Calculated properties

compound	case	theory	remark	oxygen-17 quadrupolar coupling C_Q [MHz]	EFG asymmetry parameter η
low-density a-InGaZnO4 (ρ = 4.75 g/cm³)	O atom (neighbours Ga at 1.81 Å (which has 4 O), Zn at 1.98 Å (4 O), In at 2.14 Å (5 O); 3.23 Å from the defect) at an O vacancy holding one H (charge -1; as H on metal; the missing O was bonded to 2 In and 1 Ga; nearest metals Ga at 1.6 Å, In at 2.3 Å, Ga at 3.3 Å, In at 3.6 Å and In at 3.7 Å)	LAK on r2SCAN geometries	such values missed their lab check; a learned potential made the glass; metals trap two of the electrons, and in HSE06 such forms are almost never as stable as charge +1; the sign means little, as η is near 1	4.34	0.98